CaEuS2 (space group P4/mmm) by r2SCAN meta-GGA -> maximum local moment m_max 6.76 μ_B, μ_0M_s 0.84 T, absolute value of the spin polarization at EF 92 %, lowest energy among non-FM spin configurations, referenced to FM 4 meV per magnetic atom